When gaseous SrBr (name: strontium monobromide) is calculated with ωB97X-D3(BJ), the Sr–Br distance is 2.696 Å.